DFT results

amorphous 5:1:6 indium-gallium-zinc oxide, Zn atom (neighbours O at 1.87, 1.91 and 2.07 Å; nearest metal Ga at 2.79 Å; 1.74 Å from the defect) at an O vacancy (charge +1; the missing O was bonded to 1 In, 1 Ga and 1 Zn; nearest metals Zn at 1.7 Å, Ga at 1.9 Å, In at 2.7 Å, Zn at 3.3 Å and Zn at 3.3 Å) by r²SCAN (remark: not checked against measurements; a learned potential made the glass; it may ionize in a larger cell; the isotropic part lacks core polarization; this form is never the stable one in HSE06) -> a_iso(⁶⁷Zn) 122 MHz, smallest-magnitude ⁶⁷Zn A-tensor principal component 111 MHz, principal ⁶⁷Zn hyperfine coupling constant of intermediate magnitude 116 MHz, ⁶⁷Zn HFC tensor principal value of greatest magnitude 139 MHz